Relaxed structures from a DFT study of these cases:
- the etch step (*Ge)(*GeH)2GeBr + Br2(g) → (*GeH)2GeBr2 + *GeBr (Br2 breaking the Ge-Ge back bond) on Ge(110), with one H on each top Ge atom
- the etch step Br2(g) → Br (held as an anion, near the surface but with no covalent bond to it) + Br (on the site's own Ge and its neighbour Ge), with the surface's Ge-Ge parted (the first reaction of Br2 near the Ge-Ge back bond of (*Ge)(*GeH)2GeBr) on Ge(110), with one H on each top Ge atom

They can include metastable forms and reference structures, such as a clean host or a free molecule. Learned potentials proposed many of the starting structures, and made any amorphous part.

A slab (Br3Ge60H23), relaxed in r2SCAN+rVV10 with the first 24 atoms held:
86
Lattice="11.9997 0 0 0 11.3135 0 0 0 27.5" pbc="T T F"
H 2 0.518 6
H 6 0.518 6
H 10 0.518 6
H 0 3.724 6
H 4 3.724 6
H 8 3.724 6
H 2 6.175 6
H 6 6.175 6
H 10 6.175 6
H 0 9.381 6
H 4 9.381 6
H 8 9.381 6
Ge 2 1.414 7.253
Ge 6 1.414 7.253
Ge 10 1.414 7.253
Ge 0 2.828 7.253
Ge 4 2.828 7.253
Ge 8 2.828 7.253
Ge 2 7.071 7.253
Ge 6 7.071 7.253
Ge 10 7.071 7.253
Ge 0 8.485 7.253
Ge 4 8.485 7.253
Ge 8 8.485 7.253
Ge 9.998 0 9.233
Ge 0 4.242 9.233
Ge 4 4.244 9.233
Ge 7.999 4.243 9.234
Ge 1.999 5.657 9.232
Ge 6 5.657 9.235
Ge 10 5.656 9.233
Ge 0 9.903 9.231
Ge 3.999 9.898 9.236
Ge 8 9.9 9.234
Ge 2.001 11.312 9.232
Ge 6 11.31 9.231
Ge 2 1.406 11.227
Ge 5.999 1.413 11.224
Ge 9.998 1.409 11.228
Ge 0 2.82 11.22
Ge 3.998 2.826 11.222
Ge 8 2.829 11.227
Ge 1.995 7.075 11.219
Ge 5.997 7.074 11.228
Ge 10.005 7.074 11.221
Ge 0 8.494 11.224
Ge 3.997 8.489 11.233
Ge 8.001 8.485 11.228
Ge 1.998 0 13.227
Ge 10.007 0.006 13.231
Ge 0 4.227 13.211
Ge 3.992 4.252 13.204
Ge 8.008 4.259 13.208
Ge 1.987 5.653 13.202
Ge 5.997 5.659 13.219
Ge 10.016 5.659 13.209
Ge 0 9.894 13.228
Ge 3.99 9.889 13.242
Ge 8.006 9.908 13.224
Ge 5.992 11.3 13.218
Ge 6.001 1.504 15.13
Ge 1.995 1.425 15.204
Ge 10.003 1.428 15.21
Ge 0 2.815 15.196
Ge 3.97 2.841 15.19
Ge 8.029 2.844 15.189
Ge 1.987 7.06 15.181
Ge 5.976 7.073 15.208
Ge 10.018 7.067 15.194
Ge 8 8.417 15.155
Ge 0.006 8.466 15.203
Ge 3.974 8.452 15.212
H 0.003 3.723 16.439
H 4.003 3.728 16.446
H 7.993 3.727 16.448
H 1.98 6.153 16.424
H 9.998 6.16 16.436
H 7.998 9.344 16.433
H 2.008 0.534 16.457
H 9.99 0.535 16.461
H 6.005 6.168 16.453
H 3.936 9.327 16.471
H 0.03 9.36 16.451
Br 6.013 0.211 17.099
Br 9.226 9.284 18.1
Br 10.608 9.42 20.014

A slab (Br3Ge60H23), relaxed in r2SCAN+rVV10 with the first 24 atoms held:
86
Lattice="11.9997 0 0 0 11.3135 0 0 0 27.5" pbc="T T F"
H 2 0.518 6
H 6 0.518 6
H 10 0.518 6
H 0 3.724 6
H 4 3.724 6
H 8 3.724 6
H 2 6.175 6
H 6 6.175 6
H 10 6.175 6
H 0 9.381 6
H 4 9.381 6
H 8 9.381 6
Ge 2 1.414 7.253
Ge 6 1.414 7.253
Ge 10 1.414 7.253
Ge 0 2.828 7.253
Ge 4 2.828 7.253
Ge 8 2.828 7.253
Ge 2 7.071 7.253
Ge 6 7.071 7.253
Ge 10 7.071 7.253
Ge 0 8.485 7.253
Ge 4 8.485 7.253
Ge 8 8.485 7.253
Ge -0.001 4.244 9.231
Ge 4.002 4.244 9.233
Ge 7.999 4.243 9.234
Ge 2 5.657 9.233
Ge 6 5.659 9.236
Ge 9.999 5.657 9.233
Ge 0 9.903 9.231
Ge 4 9.898 9.236
Ge 8 9.898 9.236
Ge 2.002 11.311 9.229
Ge 6 11.31 9.234
Ge 9.997 11.312 9.233
Ge 2.002 1.41 11.219
Ge 6 1.411 11.23
Ge 9.998 1.409 11.227
Ge 0 2.819 11.214
Ge 4 2.828 11.224
Ge 8 2.828 11.226
Ge 1.996 7.076 11.221
Ge 6 7.075 11.229
Ge 10.004 7.075 11.222
Ge 0 8.494 11.225
Ge 3.999 8.489 11.233
Ge 8.001 8.489 11.234
Ge 1.999 0.007 13.217
Ge 10.001 0.002 13.227
Ge 0.001 4.222 13.206
Ge 3.995 4.259 13.204
Ge 8.004 4.261 13.206
Ge 1.985 5.654 13.205
Ge 5.999 5.669 13.226
Ge 10.016 5.653 13.206
Ge 0.002 9.9 13.226
Ge 3.988 9.891 13.24
Ge 8.01 9.888 13.243
Ge 6 11.289 13.222
Ge 6.001 1.504 15.13
Ge 1.998 1.422 15.198
Ge 10.004 1.43 15.203
Ge 0.003 2.817 15.197
Ge 3.971 2.84 15.185
Ge 8.028 2.845 15.188
Ge 1.992 7.063 15.185
Ge 5.997 7.091 15.209
Ge 10.01 7.063 15.185
Ge 8.016 8.45 15.212
Ge 0.001 8.459 15.193
Ge 3.982 8.455 15.211
H 2.013 0.499 16.427
H 4.01 3.725 16.446
H 0.004 3.754 16.416
H 1.98 6.154 16.429
H 5.995 6.176 16.449
H 10.027 6.155 16.43
H 0.002 9.353 16.448
H 9.983 0.534 16.455
H 7.994 3.724 16.451
H 3.935 9.338 16.466
H 8.06 9.334 16.466
Br 5.99 0.251 17.134
Br 2.062 2.654 18.82
Br 0.016 1.625 18.871

A slab (Br3Ge60H23), relaxed in r2SCAN+rVV10 with the first 24 atoms held:
86
Lattice="11.9997 0 0 0 11.3135 0 0 0 27.5" pbc="T T F"
H 2 0.518 6
H 6 0.518 6
H 10 0.518 6
H 0 3.724 6
H 4 3.724 6
H 8 3.724 6
H 2 6.175 6
H 6 6.175 6
H 10 6.175 6
H 0 9.381 6
H 4 9.381 6
H 8 9.381 6
Ge 2 1.414 7.253
Ge 6 1.414 7.253
Ge 10 1.414 7.253
Ge 0 2.828 7.253
Ge 4 2.828 7.253
Ge 8 2.828 7.253
Ge 2 7.071 7.253
Ge 6 7.071 7.253
Ge 10 7.071 7.253
Ge 0 8.485 7.253
Ge 4 8.485 7.253
Ge 8 8.485 7.253
Ge 0 4.243 9.233
Ge 4.002 4.242 9.234
Ge 7.999 4.246 9.232
Ge 2.001 5.655 9.232
Ge 5.999 5.658 9.236
Ge 10 5.657 9.233
Ge 0.002 9.902 9.232
Ge 4 9.897 9.236
Ge 8 9.897 9.237
Ge 2.003 11.312 9.233
Ge 6 11.309 9.231
Ge 9.998 11.31 9.231
Ge 2.002 1.41 11.226
Ge 5.998 1.409 11.226
Ge 10.001 1.408 11.225
Ge 0.001 2.82 11.219
Ge 4.001 2.828 11.228
Ge 7.999 2.822 11.219
Ge 2.001 7.07 11.221
Ge 6 7.072 11.23
Ge 10.004 7.076 11.221
Ge 0.005 8.488 11.221
Ge 4.001 8.489 11.233
Ge 7.999 8.489 11.235
Ge 1.999 0 13.222
Ge 0.003 4.226 13.211
Ge 3.999 4.253 13.212
Ge 8.002 4.274 13.192
Ge 1.99 5.652 13.207
Ge 5.992 5.678 13.237
Ge 10.019 5.657 13.206
Ge 0.008 9.885 13.226
Ge 3.989 9.893 13.237
Ge 8.004 9.887 13.245
Ge 5.998 11.297 13.221
Ge 10.005 11.295 13.21
Ge 5.989 1.495 15.147
Ge 8.053 2.791 15.127
Ge 2.008 1.42 15.201
Ge 10.038 1.396 15.192
Ge 0.013 2.81 15.195
Ge 3.97 2.853 15.206
Ge 1.995 7.062 15.184
Ge 5.988 7.105 15.217
Ge 10.001 7.061 15.187
Ge 11.998 8.447 15.194
Ge 3.975 8.463 15.207
Ge 8.013 8.451 15.216
H 8.117 3.722 16.409
H 11.995 3.708 16.444
H 10.011 6.147 16.427
H 1.991 6.155 16.428
H 0 9.346 16.444
H 2.011 0.528 16.453
H 9.997 0.517 16.452
H 3.978 3.734 16.464
H 5.972 6.196 16.454
H 3.915 9.343 16.461
H 8.076 9.334 16.468
Br 5.999 0.173 17.09
Br 6.881 3.959 18.023
Br 5.469 4.478 19.85

A slab (Br3Ge60H23), relaxed in r2SCAN+rVV10 with the first 24 atoms held:
86
Lattice="11.9997 0 0 0 11.3135 0 0 0 27.5" pbc="T T F"
H 2 0.518 6
H 6 0.518 6
H 10 0.518 6
H 0 3.724 6
H 4 3.724 6
H 8 3.724 6
H 2 6.175 6
H 6 6.175 6
H 10 6.175 6
H 0 9.381 6
H 4 9.381 6
H 8 9.381 6
Ge 2 1.414 7.253
Ge 6 1.414 7.253
Ge 10 1.414 7.253
Ge 0 2.828 7.253
Ge 4 2.828 7.253
Ge 8 2.828 7.253
Ge 2 7.071 7.253
Ge 6 7.071 7.253
Ge 10 7.071 7.253
Ge 0 8.485 7.253
Ge 4 8.485 7.253
Ge 8 8.485 7.253
Ge 2.001 -0.001 9.233
Ge 9.999 -0.001 9.232
Ge 0.001 4.243 9.233
Ge 4.001 4.243 9.234
Ge 8.001 4.243 9.233
Ge 2.001 5.656 9.232
Ge 6.001 5.655 9.233
Ge 10.001 5.657 9.233
Ge 0 9.903 9.231
Ge 4 9.899 9.235
Ge 8.001 9.899 9.235
Ge 6 11.31 9.232
Ge 2 1.411 11.226
Ge 6.002 1.41 11.227
Ge 10 1.41 11.226
Ge 0 2.823 11.222
Ge 4.001 2.825 11.224
Ge 8.001 2.828 11.225
Ge 1.997 7.074 11.221
Ge 6.003 7.08 11.221
Ge 10.005 7.074 11.221
Ge 0.002 8.493 11.224
Ge 3.998 8.489 11.232
Ge 8.005 8.491 11.233
Ge 1.996 0.009 13.228
Ge 10.007 0.001 13.223
Ge -0.001 4.228 13.216
Ge 8.013 4.25 13.212
Ge 3.991 4.252 13.208
Ge 6.001 5.649 13.206
Ge 1.987 5.654 13.206
Ge 10.014 5.658 13.209
Ge 0.003 9.897 13.226
Ge 3.99 9.902 13.23
Ge 8.015 9.891 13.241
Ge 6.005 11.294 13.221
Ge 6.006 1.5 15.134
Ge 5.986 7.139 15.139
Ge 2.001 1.432 15.207
Ge 10.009 1.42 15.201
Ge 0 2.815 15.202
Ge 3.979 2.843 15.195
Ge 8.037 2.834 15.195
Ge 1.983 7.063 15.185
Ge 10.01 7.054 15.196
Ge 3.956 8.473 15.206
Ge 8.029 8.455 15.218
Ge 11.993 8.459 15.192
H 4.014 3.734 16.449
H 11.994 3.721 16.446
H 10.041 6.147 16.437
H 1.987 6.163 16.434
H 5.922 6.18 16.407
H 0.002 9.352 16.446
H 2.013 0.535 16.457
H 9.998 0.525 16.451
H 8.013 3.715 16.452
H 3.941 9.345 16.467
H 8.041 9.331 16.475
Br 6 0.217 17.11
Br 7.128 6.076 18.041
Br 8.501 5.724 19.942

A slab (Br3Ge60H23), relaxed in r2SCAN+rVV10 with the first 24 atoms held:
86
Lattice="11.9997 0 0 0 11.3135 0 0 0 27.5" pbc="T T F"
H 2 0.518 6
H 6 0.518 6
H 10 0.518 6
H 0 3.724 6
H 4 3.724 6
H 8 3.724 6
H 2 6.175 6
H 6 6.175 6
H 10 6.175 6
H 0 9.381 6
H 4 9.381 6
H 8 9.381 6
Ge 2 1.414 7.253
Ge 6 1.414 7.253
Ge 10 1.414 7.253
Ge 0 2.828 7.253
Ge 4 2.828 7.253
Ge 8 2.828 7.253
Ge 2 7.071 7.253
Ge 6 7.071 7.253
Ge 10 7.071 7.253
Ge 0 8.485 7.253
Ge 4 8.485 7.253
Ge 8 8.485 7.253
Ge 1.999 0.013 9.242
Ge 6 -0.001 9.234
Ge 10.001 0.013 9.242
Ge 0 4.228 9.228
Ge 1.983 5.643 9.224
Ge 6 5.646 9.219
Ge 10.017 5.643 9.224
Ge 0 9.908 9.237
Ge 3.989 9.904 9.222
Ge 8.01 9.903 9.222
Ge 3.997 4.243 9.251
Ge 8.002 4.243 9.251
Ge 1.999 1.439 11.233
Ge 10.001 1.439 11.233
Ge 6 1.457 11.212
Ge 0 2.85 11.241
Ge 1.955 7.039 11.219
Ge 10.044 7.039 11.218
Ge 6 7.071 11.186
Ge 3.954 8.423 11.154
Ge 8.045 8.423 11.154
Ge 3.992 2.855 11.279
Ge 8.007 2.855 11.279
Ge 0 8.528 11.254
Ge 5.999 11.051 12.933
Ge 3.92 9.818 13.122
Ge 8.078 9.818 13.122
Ge 2.04 0.061 13.24
Ge 9.958 0.061 13.24
Ge 1.989 5.661 13.243
Ge 6 5.719 13.204
Ge 10.01 5.661 13.243
Ge -0.001 9.99 13.248
Ge -0.001 4.225 13.264
Ge 4.025 4.282 13.285
Ge 7.974 4.282 13.285
Ge 6 7.171 15.148
Br 6.001 0.455 15.183
Ge 0 2.768 15.232
Ge 1.982 7.133 15.187
Ge 10.017 7.134 15.187
Ge 0 8.533 15.188
Ge 3.983 8.506 15.159
Ge 8.016 8.507 15.16
Ge 2.092 1.46 15.264
Ge 9.907 1.459 15.265
Ge 3.836 3.2 15.497
Ge 8.164 3.199 15.496
H 3.114 4.294 16.316
H 8.886 4.294 16.315
H 6.001 6.267 16.381
H 3.961 9.452 16.369
H 8.039 9.453 16.37
H 2.082 0.523 16.484
H 9.919 0.522 16.485
H 0.001 3.699 16.46
H 1.948 6.281 16.465
H 10.049 6.281 16.465
H 11.999 9.404 16.457
Ge 6 3.014 16.77
Br 6.002 1.241 18.316
Br 5.999 4.74 18.386
